At the PBEsol level, SnCu2TeS2 (Cc) shows an average distance from S to its 4 nearest neighbors of 2.329 Å and an average distance from Te to its 4 nearest neighbors of 2.690 Å.

According to r2SCAN, SnSO5 (C2/c) has an average distance from S to its 4 nearest neighbors of 1.472 Å.

According to r2SCAN, Pt5S4 (P21/c) has an average distance from S to its 4 nearest neighbors of 2.399 Å.

At the r2SCAN level, Co2Sb2TeS (P21) shows an average distance from S to its 4 nearest neighbors of 2.474 Å and an average distance from Te to its 4 nearest neighbors of 2.553 Å.

According to r2SCAN, Sc5GeS5 (C2/m) has an average distance from S to its 4 nearest neighbors of 2.616 Å.

According to HSE06, Zn3Cd3TeS3Se2 (Cm) has an average distance from S to its 4 nearest neighbors of 2.483 Å and an average distance from Te to its 4 nearest neighbors of 2.656 Å.

According to PBEsol, Zn6Cd4Te3SSe6 (Pm) has an average distance from S to its 4 nearest neighbors of 2.435 Å and an average distance from Te to its 4 nearest neighbors of 2.700 Å.

According to HSE06, Cd8O2SeS5 (Pm) has an average distance from S to its 4 nearest neighbors of 2.552 Å and an average distance from Se to its 4 nearest neighbors of 2.656 Å.

At the r2SCAN level, In2CuAgTeS3 (Cm) shows an average distance from S to its 4 nearest neighbors of 2.473 Å and an average distance from Te to its 4 nearest neighbors of 2.731 Å.

At the r2SCAN level, Hg4Zn4TeSSe6 (Pm) shows an average distance from S to its 4 nearest neighbors of 2.513 Å and an average distance from Te to its 4 nearest neighbors of 2.723 Å.

At the HSE06 level, Y2SSe2 (C2/m) shows an average distance from S to its 4 nearest neighbors of 2.752 Å.

According to PBEsol, Ga2AgAsSeS (C2221) has an average distance from S to its 4 nearest neighbors of 2.405 Å.